K₂AuCuS₂ (#12) by PBEsol -> calculated band gap 1.27 eV
Zr₂Pd (#12) by HSE06 -> calculated band gap 0.00 eV
SrCu₂SiS₄ (#121) by HISS -> calculated band gap 2.98 eV; vs measured: SrCu2SiS4 (trigonal): band gap = 3.04 eV
NbV3Pd8 (C2/m), on the lattice of Ta3NbPd8 by r2SCAN -> calculated band gap 0.00 eV
GaAl3Sb3As (R3m) by HSE06 -> calculated band gap 0.86 eV
CaGa₃ (#221) by LDA -> calculated band gap 0.00 eV
Sn₂SiC (#156) by LDA -> calculated band gap 0.00 eV
Sn₈PbGe (#83) by LDA -> calculated band gap 0.00 eV
PdPtSn₂S₈ (#2), (100)-plane biaxial strain: +3.6% by rVV10 -> calculated band gap 0.23 eV
CdZn₄O₅ (#160), (0001)-plane biaxial strain: +3% by r2SCAN+rVV10 -> calculated band gap 0.60 eV
Mg₄N₂BrI (#166) by HSE06 -> calculated band gap 1.33 eV
PbSi₃CGe₃ (#38), +2.25% (010) biaxial strain, out-of-plane dimension fixed by HSE06 -> calculated band gap 0.00 eV
Au₂InAlS₂Se₂ (#1) by r2SCAN -> calculated band gap 1.97 eV
Sr₂Ca (#139) by HISS -> calculated band gap 0.00 eV
half-Heusler TiPtGe by HSE06 -> calculated band gap 1.64 eV
GaAsSe3Te (P1) by HSE06 -> calculated band gap 1.63 eV
FeMn₃B₂ (#42), (001)-plane biaxial strain: +2% by HSE12s -> calculated band gap 0.00 eV
CaY2Pt2Au (I4mm) by HSE06 -> calculated band gap 0.00 eV
NaAgGa₂S₂Te₂ (#5) by HSE06 -> calculated band gap 2.23 eV
LiTaN₂ (#122) by HSE06 -> calculated band gap 3.00 eV
BaLaNO (#160) by HSE06 -> calculated band gap 1.93 eV
Rb₂PdF₂Cl₂ (#25) by HSE06 -> calculated band gap 3.19 eV
NbPt (#123), at the lattice parameters of NbRh by r2SCAN -> calculated band gap 0.00 eV; vs measured: unstrained NbPt (phase not stated): band gap = 0 eV (a metal, no gap)
Hf₂Zr₂Se₃S₂Te₃ (#6) by vdW-DF-cx -> calculated band gap 0.00 eV
CrVO4-type aluminum phosphate by DD-r2SCANH -> calculated band gap 9.62 eV; vs measured: AlPO4 (phase not stated): optical gap = 8.1 eV
Ga₂AlNAs₂ (#119) by HSE06 -> calculated band gap 0.71 eV
CsNa₂P (#160) by SCAN0 -> calculated band gap 1.31 eV
V₃W₂Al (#123) by LDA+SOC -> calculated band gap 0.00 eV
BaGe₂O₃ (#74) by DSH -> calculated band gap 2.73 eV
Ti₃TaIn₂ (#123), P = 5 GPa by PBEsol -> calculated band gap 0.00 eV
Cs₂Ag₂SiC₃ (#25) by PBEsol+D3(BJ) (remark: doubtful: it relaxed to a cell whose proportions differ from the given one's by over 8%) -> calculated band gap 1.31 eV
In₃GaTe₂Se₂ (#8) by GW (G0W0@HSE06) -> calculated band gap 1.30 eV